cubic CaScZn$_{4}$ (F-43m) / DFT-r2SCAN / V/N: 17.9 Å^3/atom
InGa3Al4N8 (R3m) / HISS / V/N: 11.2 Å^3/atom
trigonal CoPdSn$_{2}$ (P-3m1) / DFT-PBEsol (remark: without LO-TO splitting) / highest Γ-point phonon frequency: 236 cm⁻¹
trigonal MgHgZn$_{2}$Te$_{4}$ (P3m1) / revTPSS / m$_{h}$* (harmonic average over directions): 0.201 m_e
orthorhombic CsCuS (Cmcm) / DFT (LDA) / theoretical direct band gap: 1.632 eV
MgY2Co2 (Immm), at 1.5 GPa / DFT-HSE06 / electronic density of states near the Fermi level (within about 0.2 eV): 0.352 states/eV per atom
LiIrSe2 (#166) / MACE-MPA-0 (machine-learned potential) / isotropic shear modulus μ (Hill approximation): 20.42 GPa / Hill-averaged Young's modulus: 54.76 GPa / stiffness matrix element C11: 142.5 GPa / stiffness matrix element C12: 70.13 GPa / stiffness matrix element C13: 28.28 GPa / stiffness matrix element C33: 55.44 GPa
trigonal Ti$_{2}$Sn$_{3}$S$_{4}$Se$_{6}$ (P3m1) / HSE06+D3(BJ) / theoretical band gap: 0.35 eV
SbAsV2O8 (#3) / DFT-PBEsol / m$_{h}$* (harmonic average over directions): 1.543 m_e
9R-barium ruthenium trioxide (R-3m), -1.6% strain applied along the [0001] axis / DFT-PBEsol / minimum optical phonon frequency ω$_{min}$ at the Γ point (imaginary modes negative): 45.77 cm⁻¹
tetragonal Co$_{2}$Ni$_{3}$Ag (P4/mmm), +0.75% biaxial strain parallel to (001) / EAM (force field) (remark: without LO-TO splitting) / highest Γ-point phonon frequency: 295 cm⁻¹
monoclinic BaCuBSe$_{3}$ (C2/m), at a pressure of 6 GPa / DFT-r2SCAN / minimum optical phonon frequency ω$_{min}$ at the Γ point (imaginary modes negative): -49.44 cm⁻¹
4H-zinc monosulfide, +0.8% strain applied along the [0001] axis / DFT-r2SCAN / lattice parameter a: 3.800 Å / length of lattice vector c: 12.56 Å / calculated density: 4.120 g/cm³ / average nearest-neighbor distance ⟨d$_{NN}$⟩: 2.335 Å / smallest first-neighbour distance of zinc: 2.334 Å / maximum distance from Zn to its first-shell neighbors: 2.344 Å [measured: unstrained ZnS (4H, P63mc): a = 3.814, c = 12.46 Å; unstrained ZnS (wurtzite, P63mc): density 4.03 g/cm³]
orthorhombic dibarium silicate (Ba$_{2}$SiO$_{4}$) (Fddd) / DD-r2SCANH / theoretical band gap: 7.22 eV
tetragonal MgNaAgSnS$_{4}$ (I-4), +0.8% strain applied along the [001] axis / DFT-HSE06 / theoretical direct band gap: 2.592 eV
MgWO4 (C2/c) / GW (G0W0@HSE06) / theoretical direct band gap: 6.319 eV [measured: MgWO4 (wolframite, P2/c): band gap 4.06 eV (direct, optical absorption)]
BeAg2Br4 (#121) / GFN1-xTB (tight binding) / theoretical direct band gap: 3.252 eV
tetragonal cadmium diarsenide (CdAs$_{2}$) (I4$_{1}$22), -0.8% strain applied along the [110] axis / DFT-HSE06 / theoretical direct band gap: 1.480 eV
Ag2ZnGeS2Se2 (Fmm2) / B1WC / V/N: 22.4 Å^3/atom
monoclinic Li$_{2}$ZrSe$_{3}$ (C2/m) / DFT-PBEsol / V/N: 19.9 Å^3/atom
tetragonal CrMoNi$_{8}$ (P4/m) / BEEF-vdW / V/N: 11.4 Å^3/atom
orthorhombic AuAsS (Pnma) / DFT-r2SCAN / electronic density of states near the Fermi level (within about 0.4 eV): 0.102 states/eV per atom
NbTa3CN3 (P3m1) / PET-OMat-S (machine-learned potential) / formation energy per atom: -0.99 eV/atom
WMoS3Te (P3m1) / r2SCAN+D3(BJ) (remark: without LO-TO splitting) / highest Γ-point phonon frequency: 458 cm⁻¹